DFT results

When Rb₈Ni₃O₈ (#12) is calculated with r2SCAN+U, the electrons per atom (filled shells, Rb 4p) is 6.0, the band centre from the valence band top (filled shells, Rb 4p) is -10.51 eV, the electrons per atom (filled shells, Ni 3d) is 8.1, the band centre from the valence band top (filled shells, Ni 3d) is -3.82 eV, the electrons per atom (filled shells, O 2p) is 5.2 and the band centre from the valence band top (filled shells, O 2p) is -2.03 eV.
We ran r²SCAN on HfZr₂Ni₄Bi₂Sb₂ (#121) and found that its electrons per atom (filled shells, Sb 5p) is 3.8 and its band centre from the valence band top (filled shells, Sb 5p) is -2.90 eV.